rutile GeO<sub>2</sub> (P42/mnm) containing 1.5×10²¹ cm⁻³ substitutional Ce on Ge sites (4.17% site fraction) (neutral dopants in periodic images, cell of undoped host at r2SCAN, D<sub>2h</sub>, no SOC) was studied in LAK on r²SCAN geometries (remark: not checked against measurements; another form is close in energy, and other methods may prefer it), where its calculated mean energy of the second-lowest Ce f level in the gap (above the valence band edge) equals 3.09 eV, its calculated bottom of the second-lowest Ce f level in the gap (above the valence band edge) equals 3.02 eV, its calculated top of the second-lowest Ce f level in the gap (above the valence band edge) equals 3.16 eV, its filling of the second-lowest Ce f level in the gap equals 0.0 % and its share on Ce of the second-lowest Ce f level in the gap equals 97 %.